## S migration along the Ge–Si²⁺–O pathway at the Si(111)/SiO2 interface, with Ge on the Si⁰ site (model C, entry 45, Si–Si bond length 2.42 Å, Si–O–Si angle 139°)
DFT-HSE06 results
E_f (relative to the atom in c-Si): -2.66 eV
reaction energy ΔE for the diffusion step: 2.41 eV
migration barrier Em: 3.67 eV

## Si(001)/SiO2 interface model B at -3.0% strain with C diffusing along NH-Si(IV)-O around site 12 (one O replaced by NH, Si-O-Si angles 138° and 133°)
r²SCAN (CP2K, on a learned potential's structure) results
E_f (relative to the atom in c-Si): 3.58 eV
reaction energy ΔE for the diffusion step: 1.18 eV

## O hopping along Si³⁺-AlH(for O)-Ge(for Si³⁺) at a Si(110)/SiO2 interface, model D (across 13: Si-O-Si 137°)
DFT-HSE06 results
E_f (relative to the atom in c-Si): -2.14 eV
reaction energy ΔE for the diffusion step: 1.61 eV

## P migration along O-Si⁴⁺-O at the Si(110)/SiO2 interface (model C, around site 15, Si-O-Si angles 136° and 155°)
PET-MAD (a learned potential) results
E_f (relative to the atom in c-Si): 3.07 eV
reaction energy ΔE for the diffusion step: 1.11 eV

## Si migration along the Si²⁺–O–C path (C replacing Si³⁺) at the Si(110)/SiO2 interface (model D, across-type path 12, Si–O–Si angle 134°)
PET-MAD (a learned potential) results
E_f (relative to the atom in c-Si): 2.61 eV
reaction energy ΔE for the diffusion step: -1.07 eV

## Sb hopping along Si⁰-Si³⁺-O at a Si(111)/SiO2 interface, model A (entry 30: Si-Si 2.39 Å, Si-O-Si 136°)
HSE06 (VASP, on relaxed structures) results
E_f (relative to the atom in c-Si): 1.71 eV
reaction energy ΔE for the diffusion step: 1.46 eV

## S diffusion along Si⁴⁺–O–Si⁴⁺ in a-SiO2 (model A, crossing 28, ∠Si–O–Si = 140°)
DFT-HSE06 results
E_f (relative to the atom in c-Si): 1.65 eV
reaction energy ΔE for the diffusion step: 0.273 eV
migration barrier Em: 0.804 eV

## germanium migration via the Si¹⁺-O-Si⁴⁺ route in Si(110)/SiO2 interface model D (across path 16, ∠Si-O-Si = 140°)
DFT-HSE06 results
E_f (relative to the atom in c-Si): 3.08 eV
reaction energy ΔE for the diffusion step: 1.55 eV
migration barrier Em: 1.56 eV

## As jump along the O-Si⁴⁺-O unit around site 5 (Si-O-Si bond angles of 129° and 155°) in model D of the Si(111)-SiO2 interface
PET-MAD (a learned potential) results
E_f (relative to the atom in c-Si): 3.43 eV
reaction energy ΔE for the diffusion step: 1.23 eV

## Si hopping along Si⁰-Ge(for Si²⁺)-O at a Si(001)/SiO2 interface, model A (entry 30: Si-Si 2.39 Å, Si-O-Si 141°)
PET-MAD (a learned potential) results
E_f (relative to the atom in c-Si): 4.05 eV
reaction energy ΔE for the diffusion step: -2.28 eV

## Pb diffusion step along Si⁰–Si²⁺–O for entry 38 of Si(001)–SiO2 interface model A (Si–Si separation of 2.34 Å, Si–O–Si angle of 143 degrees)
PET-MAD (a learned potential) results
E_f (relative to the atom in c-Si): 3.86 eV
reaction energy ΔE for the diffusion step: 0.194 eV

## Si hopping along CH2(for O)-Si⁴⁺-CH2(for O) at a Si(001)/SiO2 interface, model A (around 19: Si-O-Si 144° and 155°)
r²SCAN (VASP, relaxed, arrangements: 3) results
E_f (relative to the atom in c-Si): 3.18 eV
reaction energy ΔE for the diffusion step: 0.605 eV

## Si⁰–Al–O diffusion pathway of N, with Al substituted for Si²⁺, in the -1.2%-strained Si(111)/SiO2 interface model A (entry 66: Si–Si distance 2.35 Å, Si–O–Si angle 148°)
PET-MAD (a learned potential) results
E_f (relative to the atom in c-Si): -2.85 eV
reaction energy ΔE for the diffusion step: 5.08 eV

## P migration step via Si(+1)–O–Sn (Sn occupying the Si(+4) position) at crossing 34 (164° Si–O–Si angle) of the +0.7%-strained model A Si(110)–SiO2 boundary
PET-MAD (a learned potential) results
E_f (relative to the atom in c-Si): 2.88 eV
reaction energy ΔE for the diffusion step: -0.433 eV

## Si diffusion across the Si²⁺-O-Si⁴⁺ bridge with its Si²⁺ replaced by Sn at the SiO2/Si(001) interface (model A, site 17, Si-O-Si bond angle 144°)
HSE06 (VASP, on a learned potential's structure, mesh: 2) results
E_f (relative to the atom in c-Si): 1.58 eV
reaction energy ΔE for the diffusion step: 1.85 eV

## Al hopping along Si²⁺-O-Si³⁺ at a Si(001)/SiO2 interface, model B (across 19: Si-O-Si 148°) at -1.2% strain
PET-MAD (a learned potential) results
E_f (relative to the atom in c-Si): 2.29 eV
reaction energy ΔE for the diffusion step: 1.21 eV

## B diffusion along the Si³⁺-Si³⁺-O path at the Si(001)/SiO2 interface (model B, entry 2, Si-Si bond length 2.26 Å, Si-O-Si bond angle 125°)
PET-MAD (a learned potential) results
E_f (relative to the atom in c-Si): 4.20 eV
reaction energy ΔE for the diffusion step: -2.97 eV

## O-Si(IV)-O pathway for oxygen transport in amorphous SiO2 (structure A, around site 3, 119° and 126° Si-O-Si linkages)
PET-MAD (a learned potential) results
E_f (relative to the atom in c-Si): 4.37 eV
migration barrier Em: 1.45 eV

## Si atom jump along Si(0)–Si(2+)–O (entry 46, d(Si–Si) = 2.34 Å, θ(Si–O–Si) = 150°) in Si(001)/SiO2 interface model B at a strain of +7.0%
PET-MAD (a learned potential) results
E_f (relative to the atom in c-Si): 3.07 eV
reaction energy ΔE for the diffusion step: 0.168 eV

## Ga diffusion step along Si⁰–Si²⁺–O for entry 57 of Si(001)–SiO2 interface model A (Si–Si separation of 2.32 Å, Si–O–Si angle of 148 degrees)
DFT-HSE06 results
E_f (relative to the atom in c-Si): 2.93 eV
reaction energy ΔE for the diffusion step: -0.193 eV
migration barrier Em: 0.918 eV

## N hopping along NH(for O)-Al(for Si⁴⁺)-O at a Si(110)/SiO2 interface, model A (around 29: Si-O-Si 143° and 157°) at -1.2% strain
PET-MAD (a learned potential) results
E_f (relative to the atom in c-Si): 1.45 eV
reaction energy ΔE for the diffusion step: 2.40 eV

## C hopping along Si⁰-Si³⁺-O at a Si(110)/SiO2 interface, model A (entry 8: Si-Si 2.34 Å, Si-O-Si 134°) at -7.0% strain
r²SCAN (VASP, relaxed, arrangements: 3) results
E_f (relative to the atom in c-Si): 1.58 eV
reaction energy ΔE for the diffusion step: 2.86 eV

## As hopping along Se(for Si⁰)-Si¹⁺-O at a Si(110)/SiO2 interface, model A (entry 27: Si-Si 2.33 Å, Si-O-Si 143°) at -1.2% strain
DFT-HSE06 results
E_f (relative to the atom in c-Si): 1.08 eV
reaction energy ΔE for the diffusion step: 2.09 eV
migration barrier Em: 2.19 eV

## antimony migration along the Ge-O-Sn bridge with germanium and tin each in place of one Si⁴⁺ in model A of amorphous SiO2 (across 18: Si-O-Si angle of 132°)
PET-MAD (a learned potential) results
E_f (relative to the atom in c-Si): 1.17 eV
reaction energy ΔE for the diffusion step: -0.571 eV